Computed values

Task: estimate the LAK on r²SCAN geometries result for an O atom (bonded to 1 In, 1 Ga and 2 Zn; 2.67 Å from the defect) at an O vacancy (charge +2; the missing O was bonded to 2 In and 2 Ga; nearest metals Ga at 2.2 Å, In at 2.3 Å, Ga at 2.3 Å, In at 2.7 Å and Zn at 3.0 Å) in InGaZnO4 with an amorphous structure (remark: such values missed their lab check; a learned potential made the glass; includes a lasting rearrangement of the glass; the sign means little, as η is near 1).
Answer: quadrupole coupling C_Q of ¹⁷O 2.63 MHz